Simulation summary

tetragonal (P42/nmc) ZrO2 with Al on 12.5% of the cation sites and compensating vacancies on 3.12% of the O sites, clamped to the polar phase's (111) plane at +2% biaxial strain, in its own lowest orientation, one quasi-random Zr28Al4O62 cell by PBEsol (remark: not checked against measurements; the tetragonal cell is distorted, and is tetragonal only on average) -> shortest edge of the pseudocubic cell 5.073 Å, middle edge of the pseudocubic cell 5.075 Å, longest edge of the pseudocubic cell 5.217 Å
Mg-doped monoclinic HfO$_{2}$ (P21/c) with 3.12% of cation sites doped, charge-compensating O vacancies on 1.56% of O sites and uncompensated O vacancies on a further 3.12%, stress-free, one quasi-random Hf31MgO61 cell by LDA (remark: not checked against measurements) -> shortest edge of the pseudocubic cell 5.046 Å, middle edge of the pseudocubic cell 5.130 Å, longest edge of the pseudocubic cell 5.197 Å